Calculated properties

| crystal | case | method | remark | result |
|---|---|---|---|---|
| polar o-phase (Pca21) Hf0.5Zr0.5O2 (111) film with 6 layers of metal ions and vacuum on both sides | polar c axis, layer-by-layer Hf/Zr ordering, no adsorbates | PBEsol on r2SCAN+rVV10 geometries | not checked against measurements; includes the effect of the field from its faces' net charge | surface excess energy per unit area relative to the parent crystal, averaged over both sides 1.380 J m-2; ΔE_tot w.r.t. the bulk P21/c phase 381.0 meV per cation |
| a free-standing (001) film of 2 cation layers cut from antipolar orthorhombic (Pbca) HfO2 | indexed on a 10.0 × 5.2 × 5.0 Å cell, bare | r2SCAN+rVV10 | not checked against measurements; the film left that phase as it relaxed, and what it became depends on the search | surface excess energy per unit area relative to the parent crystal, averaged over both sides 1.742 J m-2; ΔE_tot w.r.t. the bulk P21/c phase 1438.2 meV per cation; absolute vacuum-level difference between the two surfaces 0.00 eV |
| free-standing (101) slab of tetragonal (P42/nmc) ZrO2 with 3 cation layers | bare slab, lateral cell dimensions optimized, areas based on the original cut, indices in the 3.6 × 3.6 × 5.2 Å basis | r2SCAN+rVV10 | not checked against measurements; the film left that phase as it relaxed, and what it became depends on the search | surface excess energy per unit area relative to the parent crystal, averaged over both sides 1.207 J m-2; ΔE_tot w.r.t. the bulk P21/c phase 631.9 meV per cation; absolute vacuum-level difference between the two surfaces 0.00 eV |